1. tetragonal HfTiNi₂Cu₂Ga₂ [P4̄m2]: DFT (r2SCAN) K0 166 GPa
2. TbPd2Ga [Pnma]: DFT (r2SCAN) K0 119 GPa
3. tetragonal lanthanum diiodide [I4/mmm]: r²SCAN+rVV10 K0 26 GPa
4. monoclinic Rb₂RuCl₄F₂ [C2/m]: r²SCAN+rVV10 K0 16 GPa
5. tetragonal Sr₂CaBiP [P4/mmm]: r²SCAN+rVV10 K0 36 GPa
6. RbAlF4 [P4/mmm]: DFT (r2SCAN) K0 65 GPa
7. monoclinic Bi₂Sn₄Se₇ [C2/m]: r²SCAN+rVV10 K0 38 GPa
8. Sc5Co4Sn [P4/mmm]: DFT (r2SCAN) K0 92 GPa
9. YSi2 [C2/m]: DFT (r2SCAN) K0 94 GPa
10. Sn5TeSe4 [I4]: r²SCAN+rVV10 K0 39 GPa
11. ErFe2Si2 [I4/mmm]: DFT (r2SCAN) K0 134 GPa
12. tetragonal BaAu₂Ge [I4̄m2]: DFT (r2SCAN) K0 60 GPa
13. NbFe4Rh [F-43m]: DFT (r2SCAN) K0 188 GPa
14. hexagonal Al₃BC₃ [P6₃/mmc]: DFT (r2SCAN) K0 159 GPa [measured: Al3BC3 (phase not stated): bulk modulus = 123 GPa (ceramic)]
15. Zr6RuO [P-1]: DFT (r2SCAN) K0 129 GPa
16. hexagonal Ti₆Sn₅: DFT (r2SCAN) K0 111 GPa
17. dhcp Y [P63/mmc]: DFT (r2SCAN) K0 39 GPa [measured: Y (hexagonal, P63/mmc): bulk modulus = 41.2 GPa]
18. orthorhombic Mg₂MoGa₃ [Cmcm]: DFT (r2SCAN) K0 97 GPa
19. cinnabar-type mercuric selenide: r²SCAN+rVV10 K0 26 GPa [measured: HgSe (zincblende, F-43m): bulk modulus = 51.7 GPa]
20. orthorhombic Sr₂Zn₅Ga [Cmcm]: DFT (r2SCAN) K0 50 GPa
21. tetragonal MgHfZr₆ [P4/mmm]: DFT (r2SCAN) K0 86 GPa
22. tetragonal Y₅AlSi₂ [I4/mcm]: DFT (r2SCAN) K0 59 GPa
23. Ta2Mo3 [P4/mmm]: DFT (r2SCAN) K0 248 GPa
24. orthorhombic cerium gallate [Pnma]: r²SCAN+U K0 182 GPa